According to RPBE//rev-vdW-DF2, the reaction SiHCH3* → SiCH3* + H* on Ru(0001) (remark: not checked against measurements; a bond is so stretched that an adsorbate may be little more than its pieces) has a reaction energy (each species adsorbed separately) of -0.11 eV.

At the rev-vdW-DF2 level, the reaction MoCp(CO)2(NO)* → MoCp(CO)(NO)* + CO* on Mo(321) (remark: this method puts whole depositions too far uphill) shows a reaction energy (each species adsorbed separately) of -0.23 eV.